First-principles data

Calculations on Sc on Ga's site next to a vacancy of N in wurtzite GaN (space group P63mc) (in its lowest form at each charge) with HSE06 (remark: the spin is unsure; a charge isn't stable at this strain; not checked against measurements) yield a (0/-1) charge transition level above the VBM at +2% biaxial strain in the (001) plane of 3.136 eV.